Calculated properties

CrRh2 (P63/mmc) by SCAN+rVV10 -> volume 12.8 Å³ per atom
Ca3 S5 Se1 Zn3 (P3m1) by DFT (PBEsol) -> volume 24.8 Å³ per atom